| Compound | Symmetry | System | Theory | Result |
|---|---|---|---|---|
| monoclinic WMoGe4 | C2/m | - | r2SCAN+SOC | formation energy from the elements 0.02 eV per atom |
| tetragonal PbLaO2Br | I4mm | - | PBEsol | m_e* 0.43 m_0 |
| tetragonal MnFe2Al3 | P4/mmm | at 12 GPa | r2SCAN | average volume per atom 11.3 Å³/atom |
| orthorhombic NbZrTa2Si2 | Fmm2 | - | HSE06 | calculated E_gap 0.00 eV |